Calculated properties

PBE+U predicts that KLi7Fe2O6 in C2/m has an enthalpy of formation of -1.89 eV/atom.
rev-vdW-DF2 gives Ga3B3N4As2 in P-6m2, hexagonal an enthalpy of formation of 1.02 eV/atom.
PW91 gives InLiNa2P2 in P-4m2, tetragonal an enthalpy of formation of -0.50 eV/atom.
DFT (PBE) predicts that titanium phosphide in P6_3/mmc, hexagonal (remark: doubtful: it includes the strain energy of another functional's geometry) has an enthalpy of formation of -1.21 eV/atom. In experiments on it, the formation enthalpy is -282.8 kJ/mol (298 K).
PET-OMAD-S (machine-learned potential) gives Hg5Te3S2 in I4/mmm an enthalpy of formation of -0.03 eV/atom.
DFT (PBEsol) gives CdCoSeTe in Cm an enthalpy of formation of -0.10 eV/atom.
DFT (PBEsol) gives SnTiCs4Cl12 in P4/mmm, tetragonal an enthalpy of formation of -1.78 eV/atom.
DFT (PBEsol) gives ordered Hf0.25Zr0.75O2 in R-3m, rhombohedral (remark: doubtful: it includes the strain energy of another functional's geometry) an enthalpy of formation of -3.54 eV/atom.
SevenNet-l3i5 (machine-learned potential) predicts that YInN2 in I41/amd has an enthalpy of formation of -0.73 eV/atom.
r2SCAN meta-GGA predicts that TiMo3N4 in P2/m has an enthalpy of formation of -0.85 eV/atom.
r2SCAN meta-GGA gives ordered In0.2Ga0.8As in I-4m2, tetragonal an enthalpy of formation of -0.43 eV/atom.
rev-vdW-DF2 predicts that GaB3N2As2 in P3m1, trigonal has an enthalpy of formation of 0.45 eV/atom.